We ran DFT-r2SCAN on ZnSnAsP (space group No. 24) (remark: signs depend on the cell's orientation) and found that its piezoelectric stress coefficient (e14) is -0.07 C/m², its piezoelectric stress coefficient (e25) is -0.07 C/m² and its piezoelectric stress coefficient (e36) is -0.05 C/m². We ran DFT-r2SCAN on Zn4O3S (space group No. 121) (remark: signs depend on the cell's orientation) and found that its piezoelectric stress coefficient (e14) is -0.65 C/m² and its piezoelectric stress coefficient (e36) is -0.62 C/m². When Na2MgGeO4 (space group No. 7) is calculated with DFT-r2SCAN (remark: signs depend on the cell's orientation), the piezoelectric stress coefficient (e31) is 0.02 C/m², the piezoelectric stress coefficient (e32) is -0.04 C/m², the piezoelectric stress coefficient (e33) is 0.01 C/m² and the piezoelectric stress coefficient (e35) is 0.31 C/m². When LaY15O24 (space group C2) is calculated with DFT-r2SCAN (remark: signs depend on the cell's orientation), the piezoelectric stress coefficient (e14) is 0.00 C/m², the piezoelectric stress coefficient (e16) is 0.06 C/m², the piezoelectric stress coefficient (e21) is 0.08 C/m², the piezoelectric stress coefficient (e22) is 0.07 C/m², the piezoelectric stress coefficient (e23) is 0.04 C/m² and the piezoelectric stress coefficient (e25) is 0.00 C/m². When LiHgPO4 (space group No. 113) is calculated with DFT-r2SCAN (remark: signs depend on the cell's orientation), the piezoelectric stress coefficient (e14) is -0.18 C/m² and the piezoelectric stress coefficient (e36) is -0.14 C/m². When orthorhombic digallium triselenide is calculated with r2SCAN+rVV10 and r2SCAN (remark: signs depend on the cell's orientation), the piezoelectric stress coefficient (e15) is 0.21 C/m², the piezoelectric stress coefficient (e24) is 0.22 C/m², the piezoelectric stress coefficient (e31) is 0.12 C/m², the piezoelectric stress coefficient (e32) is 0.10 C/m² and the piezoelectric stress coefficient (e33) is 0.03 C/m². We ran DFT-r2SCAN on Ga4SnS7 (space group No. 7) (remark: signs depend on the cell's orientation) and found that its piezoelectric stress coefficient (e31) is -0.12 C/m², its piezoelectric stress coefficient (e32) is 0.11 C/m², its piezoelectric stress coefficient (e33) is -0.25 C/m² and its piezoelectric stress coefficient (e35) is -0.05 C/m². When rhombohedral molybdenum(IV) sulfide is calculated with r2SCAN+rVV10 and r2SCAN (remark: signs depend on the cell's orientation), the piezoelectric stress coefficient (e15) is 0.03 C/m², the piezoelectric stress coefficient (e22) is -0.53 C/m², the piezoelectric stress coefficient (e31) is 0.01 C/m² and the piezoelectric stress coefficient (e33) is 0.09 C/m². When Ag2Al2Se3S (space group No. 5) is calculated with DFT-r2SCAN (remark: signs depend on the cell's orientation), the piezoelectric stress coefficient (e34) is 0.16 C/m² and the piezoelectric stress coefficient (e36) is 0.17 C/m². We ran DFT-r2SCAN on Zr7O11N2 (space group P1) (remark: signs depend on the cell's orientation) and found that its piezoelectric stress coefficient (e11) is -0.99 C/m², its piezoelectric stress coefficient (e12) is -0.67 C/m², its piezoelectric stress coefficient (e13) is -0.53 C/m², its piezoelectric stress coefficient (e14) is -0.14 C/m², its piezoelectric stress coefficient (e15) is -0.35 C/m² and its piezoelectric stress coefficient (e16) is -0.33 C/m². When AgGaP2S6 (space group No. 5) is calculated with r2SCAN+rVV10 and r2SCAN (remark: signs depend on the cell's orientation), the piezoelectric stress coefficient (e34) is 0.01 C/m² and the piezoelectric stress coefficient (e36) is -0.01 C/m². We ran r2SCAN+U and HSE06 on MgV3O6 (space group P1) (remark: signs depend on the cell's orientation) and found that its piezoelectric stress coefficient (e31) is 0.28 C/m², its piezoelectric stress coefficient (e32) is 0.98 C/m², its piezoelectric stress coefficient (e33) is 0.66 C/m², its piezoelectric stress coefficient (e34) is 0.03 C/m², its piezoelectric stress coefficient (e35) is -0.52 C/m² and its piezoelectric stress coefficient (e36) is 0.07 C/m². We ran DFT-r2SCAN on calciotantite (CaTa4O11) (remark: signs depend on the cell's orientation) and found that its piezoelectric stress coefficient (e14) is -0.27 C/m². We ran DFT-r2SCAN on Y4O(NO3)(OH)9 (space group P21) (remark: signs depend on the cell's orientation) and found that its piezoelectric stress coefficient (e34) is -0.05 C/m² and its piezoelectric stress coefficient (e36) is 0.01 C/m². We ran DFT-r2SCAN on brownmillerite Sr2In2O5 (space group Ima2) (remark: signs depend on the cell's orientation) and found that its piezoelectric stress coefficient (e15) is -0.34 C/m², its piezoelectric stress coefficient (e24) is -0.09 C/m², its piezoelectric stress coefficient (e31) is -0.70 C/m², its piezoelectric stress coefficient (e32) is -0.29 C/m² and its piezoelectric stress coefficient (e33) is 0.94 C/m². We ran r2SCAN+rVV10 and r2SCAN on SiSeS (space group Ima2) (remark: signs depend on the cell's orientation) and found that its piezoelectric stress coefficient (e15) is -0.01 C/m², its piezoelectric stress coefficient (e24) is 0.02 C/m², its piezoelectric stress coefficient (e31) is 0.00 C/m², its piezoelectric stress coefficient (e32) is 0.00 C/m² and its piezoelectric stress coefficient (e33) is -0.02 C/m². We ran DFT-r2SCAN on Ag2CdZn3Ga2S8 (space group No. 1) (remark: signs depend on the cell's orientation) and found that its piezoelectric stress coefficient (e31) is -0.02 C/m², its piezoelectric stress coefficient (e32) is 0.02 C/m², its piezoelectric stress coefficient (e33) is 0.00 C/m², its piezoelectric stress coefficient (e34) is -0.06 C/m², its piezoelectric stress coefficient (e35) is -0.13 C/m² and its piezoelectric stress coefficient (e36) is -0.01 C/m². When Ni2VO3(PO4) (space group No. 8) is calculated with r2SCAN+U and HSE06 (remark: signs depend on the cell's orientation), the piezoelectric stress coefficient (e31) is -0.17 C/m², the piezoelectric stress coefficient (e32) is -0.12 C/m², the piezoelectric stress coefficient (e33) is 0.41 C/m² and the piezoelectric stress coefficient (e35) is 0.09 C/m². We ran DFT-r2SCAN on CdZnS2 (space group No. 26) (remark: signs depend on the cell's orientation) and found that its piezoelectric stress coefficient (e15) is -0.17 C/m², its piezoelectric stress coefficient (e24) is -0.17 C/m², its piezoelectric stress coefficient (e31) is -0.20 C/m², its piezoelectric stress coefficient (e32) is -0.22 C/m² and its piezoelectric stress coefficient (e33) is 0.33 C/m². When Sr2P6O17 (space group No. 4) is calculated with DFT-r2SCAN (remark: signs depend on the cell's orientation), the piezoelectric stress coefficient (e34) is 0.02 C/m² and the piezoelectric stress coefficient (e36) is -0.06 C/m². When AgIn2PSe2 (space group No. 119) is calculated with r2SCAN+rVV10 and r2SCAN (remark: signs depend on the cell's orientation), the piezoelectric stress coefficient (e15) is 0.21 C/m² and the piezoelectric stress coefficient (e31) is 0.18 C/m². When Ba2ZnHfS5 (space group Cmc21) is calculated with r2SCAN+rVV10 and r2SCAN (remark: signs depend on the cell's orientation), the piezoelectric stress coefficient (e15) is -0.07 C/m², the piezoelectric stress coefficient (e24) is -0.09 C/m², the piezoelectric stress coefficient (e31) is -0.13 C/m², the piezoelectric stress coefficient (e32) is 0.11 C/m² and the piezoelectric stress coefficient (e33) is 0.12 C/m². We ran r2SCAN and PBEsol+U on orthorhombic Cu2MnGeS4 (remark: signs depend on the cell's orientation) and found that its piezoelectric stress coefficient (e15) is -0.04 C/m², its piezoelectric stress coefficient (e24) is -0.07 C/m², its piezoelectric stress coefficient (e31) is -0.14 C/m², its piezoelectric stress coefficient (e32) is -0.13 C/m² and its piezoelectric stress coefficient (e33) is 0.23 C/m². We ran r2SCAN+rVV10 and r2SCAN on BiGaTe (space group No. 6) (remark: signs depend on the cell's orientation) and found that its piezoelectric stress coefficient (e31) is 0.06 C/m², its piezoelectric stress coefficient (e32) is -0.03 C/m², its piezoelectric stress coefficient (e33) is 0.29 C/m² and its piezoelectric stress coefficient (e35) is 0.01 C/m². We ran r2SCAN+U and HSE06 on CaMn2(P2O7)2 (space group P1) (remark: signs depend on the cell's orientation) and found that its piezoelectric stress coefficient (e21) is -0.31 C/m², its piezoelectric stress coefficient (e22) is -0.30 C/m², its piezoelectric stress coefficient (e23) is -0.27 C/m², its piezoelectric stress coefficient (e24) is -0.35 C/m², its piezoelectric stress coefficient (e25) is 0.19 C/m² and its piezoelectric stress coefficient (e26) is 0.19 C/m². When Ca4ZnCoSi4O14 (space group No. 81) is calculated with r2SCAN+U and HSE06 (remark: signs depend on the cell's orientation), the piezoelectric stress coefficient (e14) is -0.15 C/m², the piezoelectric stress coefficient (e15) is -0.04 C/m², the piezoelectric stress coefficient (e31) is 0.02 C/m² and the piezoelectric stress coefficient (e36) is 0.11 C/m². We ran r2SCAN+rVV10 and r2SCAN on SiP2S6 (space group R3) (remark: signs depend on the cell's orientation) and found that its piezoelectric stress coefficient (e11) is 0.01 C/m², its piezoelectric stress coefficient (e14) is -0.01 C/m², its piezoelectric stress coefficient (e15) is 0.03 C/m², its piezoelectric stress coefficient (e22) is -0.26 C/m², its piezoelectric stress coefficient (e31) is -0.02 C/m² and its piezoelectric stress coefficient (e33) is 0.04 C/m². We ran DFT-r2SCAN on TiIrZnAl (space group No. 216) (remark: signs depend on the cell's orientation) and found that its piezoelectric stress coefficient (e14) is 0.57 C/m². When BaGeO3 (space group P212121) is calculated with DFT-r2SCAN (remark: signs depend on the cell's orientation), the piezoelectric stress coefficient (e14) is -0.02 C/m², the piezoelectric stress coefficient (e25) is -0.01 C/m² and the piezoelectric stress coefficient (e36) is -0.17 C/m². We ran DFT-r2SCAN on BeP2 (beryllium diphosphide) (space group No. 92) (remark: signs depend on the cell's orientation) and found that its piezoelectric stress coefficient (e14) is 0.00 C/m². We ran r2SCAN+rVV10 and r2SCAN on Rb2TeSe2 (space group Cmc21) (remark: signs depend on the cell's orientation) and found that its piezoelectric stress coefficient (e15) is 0.47 C/m², its piezoelectric stress coefficient (e24) is -0.02 C/m², its piezoelectric stress coefficient (e31) is 0.49 C/m², its piezoelectric stress coefficient (e32) is 0.15 C/m² and its piezoelectric stress coefficient (e33) is 0.55 C/m². We ran DFT-r2SCAN on Ba3B6O11F2 (space group No. 4) (remark: signs depend on the cell's orientation) and found that its piezoelectric stress coefficient (e14) is 0.07 C/m², its piezoelectric stress coefficient (e16) is -0.21 C/m², its piezoelectric stress coefficient (e21) is 0.05 C/m², its piezoelectric stress coefficient (e22) is 0.02 C/m², its piezoelectric stress coefficient (e23) is -0.16 C/m² and its piezoelectric stress coefficient (e25) is -0.04 C/m².